Simulation summary

Q: What does HSE06 ΔSCF on r2SCAN+rVV10 geometries give for a surface Hf atom (bonded to 7 O; 1.9 Å below the surface's top heavy atom; one of 3 alike) of hydroxylated (-111) surface of monoclinic HfO2 with 2.3 terminal and 2.3 bridging OH groups per nm² (remark: its lab check passed, but had no case like this; its calibration, in a metal, may not carry over; less sure for a transition metal in a compound)?
A: The core-level Hf 4f7/2 binding energy (from the vacuum level, calibrated to one measured line) is 21.26 eV.

Task: estimate the PBEsol ΔSCF on r2SCAN+rVV10 geometries result for a Hf atom (in C2H8GaHfO3; bonded to 3 O, and to 2 O of the surface) of the adsorbed product of the step Hf-O-H* + GaMe3 → Hf-O-GaMe2* + CH4 (earlier: HfCl4 binds at O-H and loses Cl as HCl, then H2O replaces the grafted group's Cl with OH, releasing HCl (three times)) on α-cristobalite SiO2(101) with 4.9 single silanols per nm² (coverage 0.61 per nm²) (remark: its lab check passed, but had no case like this; its calibration, in a metal, may not carry over; the product may have lower forms; less sure for a transition metal in a compound).
Answer: core-level Hf 4f7/2 binding energy (from the vacuum level of the adsorbate-free surface, calibrated to one measured line) 22.27 eV